Compound; Space group; Case; Method; Result
LuScSbBi(11-20) surface; R3m; t_film = 6.4 Å; WC; electron work function 3.88 eV
LiF; -; (001) film, about 10 Å thick, with Ag for the outermost Li; DFT-LDA; ionization potential (IP) 5.17 eV